Simulation summary

bare (0001)-oriented ruthenium surface, Cl atom (in Cl3Mo; bonded to Mo, and to Ru of the surface; Cl-Mo 2.48 Å, Cl-surface Ru 2.52 Å) of the adsorbed product of the step MoCl4* → MoCl3* + Cl* (earlier: MoCl5 dissociates at its bond to Cl), at a coverage of 0.99/nm²; r2SCAN ΔSCF on r2SCAN+rVV10 geometries (remark: its lab check passed, but had no case like this; the product may have lower forms); Cl 2p3/2 BE (vs. EF, one-point calibration to experiment): 198.36 eV
amorphous SiO₂ surface with Si-CH₃ species at an areal density of 4.1 nm⁻², Cl atom (bonded to Ta; Cl-Ta 2.31 Å; one of 4 alike) of intact adsorbed TaCl5, at a coverage of 0.69/nm²; r2SCAN ΔSCF on r2SCAN+rVV10 geometries (remark: its lab check passed, but had no case like this; one small patch, and a learned potential made the glass); Cl 2p3/2 binding energy (referenced to the vacuum level of the adsorbate-free surface, calibrated to one measured line): 204.14 eV